Calculated properties

transition-state theory on rev-vdW-DF2//r2SCAN+rVV10 run on Ru(0001) (clean surface), reaction Ir(acac)3 → C15H20IrO6* + H* (by C-H scission; Ir(acac)3 = tris(acetylacetonato)iridium), cell footprint 1.57 nm², gas pressure set to 10 Pa (remark: this method missed its lab check on sticking probabilities; crowded by its periodic images; the adsorbed molecule has a nearly broken bond) finished: Arrhenius parameter Ea for the rate constant from the adsorbed state at 250 °C = 1.00 eV, decadic logarithm of the rate coefficient in s⁻¹ for reaction out of the adsorbed state at 250 °C = 3.6
transition-state theory on optB88-vdW//r2SCAN+rVV10 run on W(110)-(2×1)-O (0.5 ML, threefold hollow sites), reaction Ru(EtCp)2 → Ru(EtCp)* + EtCp* (Ru(EtCp)2 = bis(ethylcyclopentadienyl)ruthenium), cell footprint 1.13 nm², gas pressure set to 10 Pa (remark: r2SCAN+rVV10 missed its lab check on sticking probabilities; the saddle covers only part of the step; with estimated vibrations) finished: log10 of the site-normalised net rate (s⁻¹) at 150 °C, parallel reactions not considered = -2.9, log10 of the site-normalised net rate (s⁻¹) at 250 °C, parallel reactions not considered = -2.5, log10 of the site-normalised net rate (s⁻¹) at 350 °C, parallel reactions not considered = -2.2, log10 of the site-normalised net rate (s⁻¹) at 450 °C, parallel reactions not considered = -2.4
transition-state theory on rev-vdW-DF2//r2SCAN+rVV10 run on methylated amorphous SiO2 (a model of SiOCH), with 2.8 Si-CH3 and 1.4 OH per nm², carrying the product of Mo(CO)6 → Mo(CO)5* + CO, reaction Mo(CO)5* + H2 → Mo(CO)5(H2) (which leaves the surface), cell footprint 1.45 nm², gas pressure set to 10 Pa (remark: not checked against measurements; one patch of a glass that a learned potential made; the slab may have a lower form) finished: log10 of the site-normalised net rate (s⁻¹) at 150 °C, parallel reactions not considered = -0.9, log10 of the site-normalised net rate (s⁻¹) at 250 °C, parallel reactions not considered = 0.1, log10 of the site-normalised net rate (s⁻¹) at 350 °C, parallel reactions not considered = 0.7, log10 of the site-normalised net rate (s⁻¹) at 450 °C, parallel reactions not considered = 1.2
optB88-vdW//r2SCAN+rVV10 run on clean TiN(100), reaction Ru(tmm)(CO)3 → Ru(tmm)(CO)2* + CO* (Ru(tmm)(CO)3 = tricarbonyl(trimethylenemethane)ruthenium) at a full inhibitor layer of butylsilane (bound by SiH3(nBu) → SiC4H11* + ½ H2; 5.6 per nm²), cell footprint 1.78 nm² (remark: not checked against measurements; from a constrained structure, not a true saddle; its electronic state is in doubt) finished: ΔE‡ (from the adsorbed state) = 5.88 eV
rev-vdW-DF2//r2SCAN+rVV10 run on hydroxylated monoclinic HfO2(-111) slab with a terminal OH density of 2.3 nm⁻² and a bridging OH density of 2.3 nm⁻², reaction OH* + BuSH → SBu* + H2O (BuSH = butanethiol), cell footprint 1.31 nm² (remark: not checked against measurements) finished: E(adsorbed products) − E(separated reactants) = -0.93 eV, overall reaction energy, separated reactants to separated products = 0.00 eV, desorption energy of the gaseous by-product = 0.93 eV
transition-state theory on rev-vdW-DF2//r2SCAN+rVV10 run on Cu(111) (clean surface), reaction [C5H4N]* + HfCp2Me2 → Me* + [C5H4N]Hf(C5H5)2Me* (HfCp2Me2 = bis(cyclopentadienyl)dimethylhafnium) at a full inhibitor layer of pyridine (bound by pyridine → C5H4N* + ½ H2; 4.7 per nm²), cell footprint 1.48 nm², gas pressure set to 10 Pa (remark: not checked against measurements; from a constrained structure, not a true saddle; with estimated vibrations) finished: decadic logarithm of the rate coefficient in s⁻¹ for reaction out of the adsorbed state at 250 °C = -38.6